* antipolar orthorhombic (Pbca) ZrO2 with Gd on 6.25% of the cation sites and Ta on 6.25% of the cation sites, stress-free, one quasi-random Zr28Gd2Ta2O64 cell: DFT (LDA) (remark: not checked against measurements) total energy relative to the ferroelectric orthorhombic phase (Pca21) -13.9 meV per formula unit
* interstitial C solute at the asymmetric Σ17 grain boundary in fluorite-phase CoSi<sub>2</sub> with boundary planes (1 -5 5) and (-7 -1 1) and misorientation angle 61.9°, site at rank 1 of 107 in descending stability according to a machine-learned interatomic potential, solute atoms per area 0.99 nm⁻²: DFT-PBEsol (remark: not checked against measurements; may depend on the cell's size) segregation energy with the solute's ground-state site in bulk CoSi<sub>2</sub> taken as zero (negative when bound) -1.02 eV
* zinc-blende GaP [F-43m], Sb on Ga's site, neutral: r²SCAN + T-matrix and Boltzmann transport (remark: this method missed its lab check; its structure depends on the supercell's size) threshold defect concentration (10% decrease in lattice thermal conductivity κ<sub>lat</sub>, 300 K) 4.9e+17 cm^-3, threshold defect concentration (50% decrease in lattice thermal conductivity κ<sub>lat</sub>, 300 K) 1.1e+19 cm^-3
* antipolar orthorhombic (Pbca) Hf0.5Zr0.5O2 with Sc on 6.25% of the cation sites and compensating vacancies on 1.56% of the O sites, clamped to the polar phase's (001) plane at +1% biaxial strain, in its own lowest orientation, one quasi-random Hf15Zr15Sc2O63 cell: r²SCAN+rVV10 mean atomic charge of Sc from Bader analysis 2.12 e, mean atomic charge of Hf from Bader analysis 2.73 e, mean atomic charge of Zr from Bader analysis 2.69 e, mean atomic charge of O from Bader analysis -1.36 e
* Si2N2O [Cmc21], vacancy of Si, charge -1, spin 1/2, about C1 symmetry: r²SCAN on HSE06 geometries (remark: this charge is never the stable one) spin population summed over all N atoms 0.89 electrons, spin population summed over all O atoms 0.11 electrons, spin population summed over all Si atoms 0.01 electrons
* fifth transition state in the aqueous cleavage of the Si-N bond of Si(NH2)(OH)2-NH2 (a cluster model of silicon nitride) by OH⁻, 3 further explicit waters, etchant at 1 mol/L, associative path; at this point: H transfer: ωB97M-V/SMD//B3LYP-D4 Si-N Wiberg bond order (bond to the leaving group) 0.37, q<sub>IAO</sub>(central Si) 1.79 e, IAO-derived partial atomic charge on the N being displaced -0.77 e
* gas-phase electron-impact dissociative ionization e + Mg(CF<sub>3</sub>)Cl → MgCl⁺ + CF<sub>3</sub> + 2e: r²SCAN-D4//ωB97X-D3(BJ) (remark: not checked against measurements) thermochemical threshold E<sub>th</sub>(0 K) 10.27 eV
* amorphous Al2O3 on monolayer WSe2, O atom (bonded to 2 H at 0.96 to 1.01 Å and 1 Al at 1.91 Å; 0.9 Å into the amorphous Al2O3 from the interface) in a stack: HSE06 ΔSCF on HSE06+D3(BJ) geometries (remark: atoms' shifts narrowly missed their lab check; one small model of the interface) O 1s CLS vs. mean BE inside a-Al<sub>2</sub>O<sub>3</sub> 2.18 eV